Calculated properties

DFT-LDA predicts that zinc blende Al0.75Sc0.25N with Ca on 4.17% of the cation sites and Si on 4.17% of the cation sites (stress-free, one quasi-random Al32Sc12Si2Ca2N48 cell) (remark: not checked against measurements) has an energy relative to the wurtzite phase of 117.9 meV per formula unit. r²SCAN+rVV10 predicts that titanium- and carbon-doped cubic rocksalt AlN (2.08% of cation sites and 2.08% of anion sites, respectively) (cell and ions relaxed to zero stress, single Al47TiCN47 SQS cell) (remark: this method missed its lab check) has an energy relative to the wurtzite phase of 291.8 meV per formula unit. DFT (PBEsol) predicts that zinc-blende-type AlN alloyed with B and La at cation fractions of 4.17% and 4.17%, respectively (cell and ions relaxed to zero stress, single Al44B2La2N48 SQS cell) (remark: not checked against measurements) has an energy relative to the wurtzite phase of 48.7 meV per formula unit. DFT-LDA predicts that layered hexagonal (held flat) AlN with Mg on 12.5% of the cation sites and Hf on 12.5% of the cation sites, with the dopants filling adjacent basal planes in turn (stress-free, Al36Mg6Hf6N48 cell) (remark: not checked against measurements) has an energy relative to the wurtzite phase of 122.8 meV per formula unit. DFT (PBEsol) gives rock salt ZnO with La on 8.33% of the cation sites and compensating vacancies on 4.17% of the cation sites (stress-free, one quasi-random Zn42La4O48 cell) (remark: the same calculation in r2SCAN+rVV10 missed its lab check) an energy relative to the wurtzite phase of 174.3 meV per formula unit. DFT-LDA predicts that Al0.67Sc0.33N in the zinc blende structure with As on 4.17% of anion sites (cell and ions relaxed to zero stress, single Al32Sc16N46As2 SQS cell) (remark: not checked against measurements) has an energy relative to the wurtzite phase of 104.4 meV per formula unit. r2SCAN meta-GGA predicts that vacancy-compensated La-doped Zn0.67Mg0.33O in the layered hexagonal phase, kept flat, with 12.5% La and 6.25% vacancies per cation site (cell and ions relaxed to zero stress, single Zn23Mg16La6O48 SQS cell) (remark: not checked against measurements) has an energy relative to the wurtzite phase of 86.2 meV per formula unit. r2SCAN meta-GGA predicts that Zn0.67Mg0.33O in the zinc blende structure with Se on 8.33% of anion sites (cell and ions relaxed to zero stress, single Zn32Mg16O44Se4 SQS cell) (remark: not checked against measurements) has an energy relative to the wurtzite phase of 26.7 meV per formula unit. DFT (PBEsol) gives zinc-blende-type GaN alloyed with Sr and Ge at cation fractions of 25% and 25%, respectively (cell and ions relaxed to zero stress, single Ga24Sr12Ge12N48 SQS cell) (remark: not checked against measurements) an energy relative to the wurtzite phase of 87.0 meV per formula unit. r2SCAN meta-GGA predicts that rock salt GaN with Mg on 16.7% of the cation sites and Sn on 16.7% of the cation sites (stress-free, one quasi-random Ga32Mg8Sn8N48 cell) (remark: the same calculation in r2SCAN+rVV10 missed its lab check) has an energy relative to the wurtzite phase of 606.4 meV per formula unit. DFT-LDA gives zinc blende ZnO with Li on 16.7% of the cation sites and Al on 16.7% of the cation sites (stress-free, one quasi-random Zn32Li8Al8O48 cell) (remark: not checked against measurements) an energy relative to the wurtzite phase of -8.2 meV per formula unit. HSE06 on r²SCAN+rVV10 geometries predicts that GaN with dual cation substitution by Zn (37.5%) and Mo (12.5%) in the layered-hexagonal (h-BN-type) phase, layers held planar (cell and ions relaxed to zero stress, single Ga24Zn18Mo6N48 SQS cell) (remark: not checked against measurements; a structure wasn't relaxed in its final electronic state; a structure has almost no gap, so the k-mesh may be too coarse; an electronic state is unsure) has an energy relative to the wurtzite phase of 217.9 meV per formula unit. HSE06 on r²SCAN+rVV10 geometries predicts that zinc-blende-type GaN alloyed with Be and Si at cation fractions of 25% and 25%, respectively (cell and ions relaxed to zero stress, single Ga24Be12Si12N48 SQS cell) (remark: not checked against measurements) has an energy relative to the wurtzite phase of -11.1 meV per formula unit. r²SCAN+rVV10 gives layered hexagonal (held flat) Al0.67Sc0.33N with Mg on 2.08% of the cation sites and Si on 2.08% of the cation sites (stress-free, one quasi-random Al30Sc16SiMgN48 cell) (remark: not checked against measurements) an energy relative to the wurtzite phase of 75.0 meV per formula unit. DFT (PBEsol) gives magnesium-doped ZnS, hexagonal BN-like polymorph with planarity enforced, 8.33% cation-site doping (cell and ions relaxed to zero stress, single Zn44Mg4S48 SQS cell) (remark: not checked against measurements) an energy relative to the wurtzite phase of 312.8 meV per formula unit. r2SCAN meta-GGA gives cubic rocksalt (B1) ZnO doped with silicon on 4.17% of the cation sites, charge-balanced by vacancies on 4.17% of the cation sites (cell and ions relaxed to zero stress, single Zn44Si2O48 SQS cell) (remark: the same calculation in r2SCAN+rVV10 missed its lab check) an energy relative to the wurtzite phase of 165.3 meV per formula unit. r²SCAN+rVV10 gives layered hexagonal (held flat) AlN with Mg on 25% of the cation sites and Zr on 25% of the cation sites, with the dopants filling adjacent basal planes in turn (stress-free, Al24Mg12Zr12N48 cell) (remark: not checked against measurements) an energy relative to the wurtzite phase of 22.7 meV per formula unit. r2SCAN meta-GGA predicts that GaN with dual cation substitution by Li (12.5%) and Si (25%) in the layered-hexagonal (h-BN-type) phase, layers held planar (cell and ions relaxed to zero stress, single Ga30Si12Li6N48 SQS cell) (remark: not checked against measurements) has an energy relative to the wurtzite phase of 419.5 meV per formula unit.